First-principles data

Co2Cu2In3Sb3 (space group P3m1), (11-20) face, 8.3-Å-thick slab by DFT-LDA -> vacuum work function 4.6 eV
RbSb (space group P2_12_12_1), (001) face, 19.1-Å-thick slab by r2SCAN+rVV10 (remark: doubtful: it includes the strain energy of another functional's geometry) -> specific surface energy 0.2 J/m²
ordered Cd0.2Hg0.2Zn0.6Se (space group Cm) by HSE -> calculated E_gap 1.2 eV
Rh2SrAs2 (space group P2_1/c) by r2SCAN+D3(BJ) -> DOS within ~0.4 eV of EF 0.391 states/eV per atom
CoRu5Ta2 (space group P4/mmm), Nb on the Ta site (Nb_Ta) (next to 4 Co and 8 Ru), Nb doping level: 25% by r²SCAN -> unit cell dimension a 3.842 angstrom, lattice parameter c 7.628 angstrom, average distance from the dopant site to its 12 nearest neighbors 2.689 angstrom, atomic volume change ΔΩ/Ω0 -0.007 %
γ-TeO2 (space group P212121), (100) surface, 10.7 Å film by r2SCAN+D4 -> calculated E_gap 3.2 eV [lab value: bulk TeO2 (α, P41212): optical gap = 3.75 eV]
CuPt2Mo (space group P4/mmm), (110) face, 3.9-Å-thick slab by SOGGA (remark: doubtful) -> DOS within ~0.2 eV of EF 1.062 states/eV per atom
ordered Hf2Zr1.5Ti1.5Cu (space group R-3m) by WC -> DOS within ~0.4 eV of EF 1.360 states/eV per atom
ordered Si0.5Ge0.25Sn0.25 (space group P2/m) by GGA-PBEsol -> volume 24 Å3/atom
ordered WAl0.75In0.25O4 (space group P-1) by r²SCAN -> formation energy -2.4 eV per atom
GeSiC (space group I-4m2), P substituting for Si, 1 in 10 by GGA-PBEsol -> ΔE_sub 0.9 eV
ZrS, (100)-oriented film, thickness of about 9 Å, with substitution of the outermost S by Se by r²SCAN -> vacuum work function 3.4 eV
cubic Laves phase Co2Ti, Nb on the Co site (Nb_Co), 1/16 substitution by r²SCAN -> unit cell dimension a 6.656 angstrom, average distance from the dopant site to its 6 nearest neighbors 2.385 angstrom, atomic volume change ΔΩ/Ω0 3.572 %
CrSeBr (space group Pmmn), 2D form, 2 monolayers by rVV10+SOC -> net magnetic moment μ 1.0 μB per atom
MgYPt4Al2, (11-20) film, about 9 Å thick (on the ordered crystal's own axes) by HSE -> DOS within ~0.2 eV of EF 0.345 states/eV per atom
TaS2H (space group R3m) by SCAN -> mh* (harmonic average over directions) 0.797 m0
Ta2NiO6 (space group P4_2/mnm), vanadium on the Ta site, 1/8 substitution by DFT-LDA -> net spin magnetization integrated over the cell 8 μB, highest spin magnetic moment among all atomic sites 1.519 μB
WV2Si2, (100)-oriented film, thickness t ≈ 10 Å (ordered-cell indices), Ta substitution at the outermost V sites by MS0 -> calculated E_gap 0.0 eV
Cu2CaO3 (space group Pmmn), Mg on the Cu site (Mg_Cu), 1/16 substitution by r²SCAN -> DOS within ~0.4 eV of EF 0.287 states/eV per atom
Ba2V3O9 (space group P21), Cr substituting for V (site 3 of 3), 1 in 6 by r2SCAN+rVV10 -> calculated width of the largest electronic gap close to EF 0.740 eV, calculated HOMO-LUMO energy gap ΔEHL 0.740 eV
AgNi6S8 (space group R-3), Cl on the S site (Cl_S) (next to 1 Ag and 3 Ni), 1/16 substitution by SOGGA -> DOS within ~0.4 eV of EF 0.619 states/eV per atom
Zr4CO (space group P2/m), neutral C interstitial (C_i), periodic cell with 24 atoms by r²SCAN -> DOS within ~0.4 eV of EF 0.550 states/eV per atom
Hf4Zr2CN5 (space group C2/m), neutral N vacancy (site 3 of 3), 36-atom cell, from the pure elements by SevenNet-0 (machine-learned potential) -> defect formation enthalpy ΔHf 3.2 eV
NiIrBaAs2 (space group I-4m2), (100) face, 4.0-Å-thick slab by r²SCAN -> average nearest-neighbor distance 2.519 angstrom, film thickness (nucleus to nucleus) 3.756 angstrom, minimum interatomic distance 2.273 angstrom
Pd2Se3 (space group Pbcn), (010) surface, 6.5 Å film by HSEsol (remark: doubtful: it includes the strain energy of another functional's geometry) -> specific surface energy 0.6 J/m²
Al3PtTa2 (space group P6_3/mmc) by GGA-PBEsol -> power reflection coefficient at 589 nm 49.20 %, real part of the complex refractive index at 589 nm 3.568, extinction coefficient at 589 nm 2.688, real part of the complex refractive index at 193 nm 2.084, extinction coefficient at 193 nm 2.511
Cr3Ge (space group Pm-3n) by PBEsol+DMFT -> largest local d moment surviving at long times in the paramagnet 0.159 μB, maximum short-time (τ = 0) d-shell moment 1.951 μB
Pt2MnTa (space group I4/mmm), (100) face, 7.7-Å-thick slab by HSE (remark: doubtful: it includes the strain energy of another functional's geometry) -> specific surface energy 2.2 J/m²
BaP3 (space group C2/m), Sn on the P site (Sn_P) (3-fold site), 1/24 substitution by HSE (remark: doubtful: it includes the strain energy of another functional's geometry) -> ΔE_sub 1.4 eV
Ta2Ti2C3 (space group P-1), Sn on the Ta site (Sn_Ta), 1/8 substitution by GGA-PBEsol -> ΔE_sub 5.1 eV
PdMnNb2 (space group P4/mmm), Cu on the Pd site (Cu_Pd), 1/8 substitution by HSE -> DOS within ~0.4 eV of EF 0.464 states/eV per atom
Cs3BP2 (space group C2/c), (110) surface, 6.6 Å film by r²SCAN -> specific surface energy 0.2 J/m²